With r2SCAN+rVV10, we obtain for NEt3 adsorbed on Ru(0001), with a full layer of H in fcc hollows (adsorbed without dissociation, 0.99/nm²) (remark: at best metastable, as a reacted form is lower in r2SCAN+rVV10) a net Bader charge of the adsorbate of 0.06 e and a work function change upon adsorption of -0.71 eV.
Calculations on the reaction pyridine → C5H5N* (in which its C bonds to the surface's O) on OH-terminated disordered RuO2 layer on Ru(0001) at 3.8 OH/nm², modelling native ruthenium oxide (1.57 nm² supercell, gas pressure 10 Pa) with transition-state theory on rev-vdW-DF2//r2SCAN+rVV10 (remark: this method missed its lab check on sticking probabilities; a higher saddle may lie on the way; includes a rearrangement of the surface; its electronic state is in doubt; one patch of a glass that a learned potential made; the product can fall back, so it assumes a further step that takes 1 s; with estimated vibrations) yield a log10 of the site-normalised net rate (s⁻¹) at 150 °C, parallel reactions not considered of -15.5, a log10 of the site-normalised net rate (s⁻¹) at 250 °C, parallel reactions not considered of -13.8, a log10 of the site-normalised net rate (s⁻¹) at 350 °C, parallel reactions not considered of -13.8 and a log10 of the site-normalised net rate (s⁻¹) at 450 °C, parallel reactions not considered of -13.8.
Calculations on BF3 adsorbed on chlorinated monoclinic HfO2(-111), with 2.3 terminal Cl and 6.9 bridging Cl per nm² (coverage 0.76 per nm², intact) with r2SCAN+rVV10 yield a shortest nonbonded distance from B of the adsorbed species to Cl of the substrate surface of 2.87 Å and a largest Δr(B–F) upon adsorption of 0.011 Å.
With PBEsol on rescaled r2SCAN geometries, we obtain for a free-standing [100] NW (diameter 1.27 nm) of aluminum (Fm-3m) (longitudinal transport at 300 K, 32 atoms per period) (remark: not checked against measurements) a ballistic conductance at E − E_F = -0.2 eV of 18.1 G₀, a ballistic conductance at E − E_F = -0.1 eV of 20.9 G₀, a ballistic conductance at E − E_F = +0.1 eV of 23.2 G₀ and a ballistic conductance at E − E_F = +0.2 eV of 17.8 G₀.